{"compound": "Ag8Mn7PoF48", "space_group": "P1", "method": "r²SCAN+U", "maximum local magnetic moment [μ_B]": 2.47, "volume magnetization μ_0M [T]": 0.00, "FM stabilisation energy against the most favourable competing order [meV per magnetic atom]": -2}
{"compound": "PbLu15W7ReO48", "space_group": "P1", "method": "r²SCANh", "magnetic moment per atom [μ_B/atom]": 0.00}
{"compound": "KV2Mo2O8(AsO4)", "space_group": "P212121", "method": "r²SCAN+rVV10", "rigidity modulus [GPa]": 31, "Young's modulus (Y) [GPa]": 66}
{"compound": "CuP₂O₆", "space_group": "P2/c", "method": "DFT-HSE06", "calculated band-gap energy [eV]": 4.44}
{"compound": "alabandite (MnS)", "method": "DFT-r2SCAN", "volumetric mass density [g/cm³]": 4.19, "energy relative to competing phases [meV atom⁻¹]": 45, "E_coh [eV atom⁻¹]": 4.17, "experiment": "density 3.99 g/cm³ (cubic, theoretical density), cohesive energy 773.7 kJ/mol (enthalpy of atomisation at 298 K)"}
{"compound": "marcasite NaO₂", "method": "r²SCAN+rVV10", "ΔE_f [eV atom⁻¹]": -0.90, "experiment": "NaO2 (Fm-3m): formation enthalpy -260.2 kJ/mol, or -0.8989 eV/atom (298 K)"}
{"compound": "Ni4AsTe7", "space_group": "P3m1", "method": "DFT-r2SCAN", "ΔE_f [eV atom⁻¹]": -0.21}
{"compound": "CsPt₂Sn₃", "space_group": "P-3m1", "method": "DFT-r2SCAN", "ΔE_f [eV atom⁻¹]": -0.41}
{"compound": "(11-1) Ba₄Nb₃F₂₃ surface", "space_group": "Cc", "method": "DFT-r2SCAN", "E_surf [J/m^2]": 0.44}
{"compound": "(001) BaTaN₂ surface", "space_group": "P4/nmm", "method": "r²SCAN+rVV10", "E_surf [J/m^2]": 0.39}
{"compound": "Rb₂K₂Bi₂Si₂O₇(CO₃)₂", "space_group": "C2", "method": "r²SCAN, without spin-orbit coupling, at 300 K", "m*_DOS,e [m_e]": 0.98, "valence-band DOS effective mass [m_e]": 3.92}
{"compound": "MgZnPBr", "space_group": "Pna2₁", "method": "DFT-HSE06", "calculated direct gap E_g^dir [eV]": 3.66, "calculated electronic band gap E_g with SOC included [eV]": 3.65, "volumetric mass density [g/cm³]": 2.86, "energy relative to competing phases [meV atom⁻¹]": 96}
{"compound": "RuTeS", "space_group": "P213", "method": "the study of doping limits (r²SCAN+rVV10, against HSE06's band edges)", "lowest Fermi level attainable by p-type doping, referenced to the VBM [eV]": -0.32, "n-type pinning energy below the CBM [eV]": -1.17}
{"compound": "(001) WMo₂B₂ surface", "space_group": "Pmmn", "method": "RPBE", "DFT-RPBE adsorption energy E_ad of molecularly adsorbed N₂ [eV]": -0.75}
{"compound": "KZr2O2N", "space_group": "P63mc", "method": "DFT-PBEsol", "volume [Å³/atom]": 13.2}
{"compound": "sulvanite Cu₃NbTe₄", "method": "DFT-r2SCAN", "rigidity modulus [GPa]": 23, "Young's modulus (Y) [GPa]": 57}